HISS gives Cd$_{5}$Hg$_{3}$Se$_{6}$Te$_{2}$ [R3m] (uniaxial [1$\bar{1}$00] strain of -0.75%) a computed E$_{g}$ (direct) of 0.504 eV, an elastic strain energy of 0.294 meV atom⁻¹ and a uniaxial tensile stress (negative in compression) of -0.396 GPa. DFT-PBEsol predicts that Sr$_{5}$Bi$_{2}$OTe [P4/mmm] has a Debye temperature from elastic constants of 214.8 K. DFT-PBEsol gives CoPt$_{7}$ [Fm$\bar{3}$m] a D(E) averaged from about 0.2 eV below to about 0.2 eV above E$_{F}$ of 1.575 states/eV per atom, a near-E$_{F}$ spin polarization of -26.97 %, an arithmetic mean of the Voigt and Reuss shear moduli of 90.89 GPa, a polycrystalline Young's modulus (Hill) of 245.8 GPa, a stiffness matrix element C11 of 371.3 GPa and a stiffness matrix element C12 of 230.4 GPa. DFT-HSE06 gives LiSc$_{4}$Ru$_{2}$ [R$\bar{3}$m] a computed band gap E$_{g}$ of 0.00 eV. DFT-PBEsol predicts that La$_{2}$Zr$_{2}$S$_{7}$ [Fd$\bar{3}$m] has a hole effective mass (harmonic mean over directions) of 0.309 m₀. DFT-PBEsol gives KLaS2 [R-3m] a bulk modulus B$_{0}$ of 40 GPa. SevenNet-l3i5 (machine-learned potential) predicts that SmB5C [P4mm] (+1% biaxial strain in the (001) plane) has an elastic strain energy of 2.120 meV atom⁻¹ and an average in-plane stress (σ$_{xx}$ + σ$_{yy}$)/2 (tensile > 0) of 3.443 GPa. DFT-PBEsol gives Nb$_{3}$Ru [Pm$\bar{3}$n] (uniaxial [111] strain of +1%) a D(E) averaged from about 0.2 eV below to about 0.2 eV above E$_{F}$ of 0.727 states/eV per atom, an elastic strain energy of 0.831 meV atom⁻¹ and a uniaxial tensile stress (negative in compression) of 1.607 GPa. OFR2 gives TiNi$_{4}$Au [F$\bar{4}$3m] a volume of 12.1 A^3/atom. WC predicts that ZrTiSn2Se2 [P4mm] has a computed band gap E$_{g}$ of 0.00 eV. r2SCAN+rVV10 predicts that PdS2O5 [C2/c] has a computed E$_{g}$ (direct) of 0.876 eV. DFT (LDA) gives C$_{14}$H$_{4}$S$_{12}$ [P$\bar{1}$] (biaxially strained by -2% in the (001) plane) a computed E$_{g}$ (direct) of 0.906 eV.